First-principles data

1. triclinic InLiNa2Br2Cl4 (space group P1, no. 1): LDA formation energy referenced to the R3 phases of Na2LiInBr6 and Na2LiInCl6 -1.591 meV atom⁻¹